DFT results

Si2GeO6 (space group C2) was studied in MACE-MPA-0 (machine-learned potential), where its ΔE_mix vs. P3221 SiO2 and P3221 GeO2 equals 8.073 meV per atom.